non-crystalline InGaZnO4 formed by cooling at 270 kelvin per picosecond, Ga atom (bonded to 4 O; 3.18 Å from the defect) at interstitial H (charge +1; as a hydroxyl; nearest metals Zn at 2.6 Å, Ga at 2.7 Å, In at 2.7 Å, Zn at 2.7 Å and Zn at 2.8 Å) | r²SCAN (remark: not checked against measurements; a learned potential made the glass; without the cell's charged background, about 0.2 eV higher per unit of positive charge; with the core hole its sign may differ) | Ga 1s binding energy shift in the initial-state approximation, relative to the Ga mean in the pristine film 0.05 eV | defect-induced initial-state shift in the Ga 1s binding energy of the same atom 0.18 eV